DFT results

- Si(100)(2×1)-H, one H atop each dimer atom, etch step (*Si)2Si(OH)2 + HF(g) → (*Si)SiF(OH)2 + *SiH (HF breaking the Si-Si back bond; once the site has reacted with 1 H2O), surface area of 1.18 nm² per cell: HSE06-D3(BJ)//r2SCAN+rVV10 (remark: not checked against measurements) adsorption energy before reaction (negative if bound) -0.39 eV, reaction energy (from the separated reactants to the product) -1.08 eV
- clean Si0.5Ge0.5(001)-2×1, reaction SiH4(g) → SiH3* + H* (dissociative adsorption) at the two atoms of one dimer (bare Si and bare Si), 2.46 nm² cell: HSE06-D3(BJ)//r2SCAN+rVV10 (remark: not checked against measurements; one random arrangement of the alloy) adsorption energy before reaction (negative if bound) -0.63 eV, reaction energy (from the separated reactants to the product) -2.25 eV
- otherwise H-covered Si(001)-2×1, with one C atom just under the site, reaction Si2H6(g) → SiH3* + SiH3* (dissociative adsorption) at the two atoms of one dimer (bare Si and bare Si), 2.36 nm² cell: HSE06-D3(BJ)//r2SCAN+rVV10 (remark: not checked against measurements) adsorption energy before reaction (negative if bound) -0.70 eV, reaction energy (from the separated reactants to the product) -2.92 eV
- silanol-terminated SiO₂(101) in the α-cristobalite structure, αOH = 4.9 OH/nm² (single silanols only), reaction O-H* + YCp3 → O-Y(C5H5)2* + CpH (first ligand exchange), A = 1.63 nm² per surface cell: RPBE//r2SCAN+rVV10 (remark: not checked against measurements) adsorption energy before reaction (negative if bound) 0.12 eV, reaction energy (from the separated reactants to the separated products) -0.08 eV, reaction energy (from the separated reactants to the separated products, at the best site found) -0.34 eV, reaction energy (from the separated reactants to the adsorbed products, before desorption) -0.12 eV, desorption energy of the gaseous product 0.04 eV
- β-Si₃N₄(0001) facet functionalized with F at 6.0/nm² and NH at 6.0/nm², ligand transfer F* + BCl3 → Cl* + BFCl2, which hands Cl to a top Si atom (originally bonded to 3 N and 1 F), surface area of 1.50 nm² per cell: ωB97M-V//r2SCAN+rVV10 with a CCSD(T) cluster correction (remark: not checked against measurements) adsorption energy before reaction (negative if bound) -0.40 eV, reaction energy (from the separated reactants to the separated products) 0.05 eV, reaction energy (from the separated reactants to the adsorbed products, before desorption) -0.24 eV, desorption energy of the gaseous product 0.29 eV
- surface-fluorinated β-Ga₂O₃(010), 11.6 F nm⁻², ligand transfer F* + CCl4 → Cl* + CFCl3, which hands Cl to a top Ga atom (originally bonded to 3 F and 2 O), surface area of 1.37 nm² per cell: ωB97M-V//r2SCAN+rVV10 (remark: not checked against measurements; the surface is metastable, as it has a lower form) adsorption energy before reaction (negative if bound) -0.61 eV, reaction energy (from the separated reactants to the adsorbed products, before desorption) -0.55 eV
- monoclinic HfO₂(-111) ALD starting surface with 2.3 terminal hydroxyls and 2.3 bridging hydroxyls (OH) per nm², reaction O-H* + HfBr4 → O-HfBr3* + HBr (first ligand exchange), A = 1.31 nm² per surface cell: ωB97M-V//r2SCAN+rVV10 (remark: not checked against measurements) adsorption energy before reaction (negative if bound) -3.07 eV
- unpassivated, adsorbate-free Ge(001) surface, 2×1, reaction GeCl2(g) → GeCl2* (addition to dangling bonds; the Ge atom bridges the two sites) at the two atoms of one dimer (bare Ge and bare Ge), A = 2.56 nm² per surface cell: HSE06-D3(BJ)//r2SCAN+rVV10 (remark: not checked against measurements; one of the step's bonds has already formed) adsorption energy before reaction (negative if bound) -1.07 eV
- Al(111) clean surface, reaction MoF6 → MoF5* + F* (dissociative adsorption), A = 1.10 nm² per surface cell: RPBE//r2SCAN+rVV10 (remark: not checked against measurements) adsorption energy before reaction (negative if bound) -2.22 eV, reaction energy (from the separated reactants to the product) -2.00 eV, reaction energy (from the separated reactants to the product, at the best site found) -2.48 eV